First-principles data

We ran TASK on Si on C's site near the interface of SiO2 on the polar faces of 4H-SiC (model 3) (5.8 Å into the 4H-SiC from interface 2, the C face, (000-1), of 4H-SiC against SiO2, at a site bonded to 4 Si) (remark: one site in one model; one charge is only metastable; the same calculation in HSE06 missed its lab check) and found that its +2/+1 CTL referenced to the 4H-SiC VBM is -0.40 eV.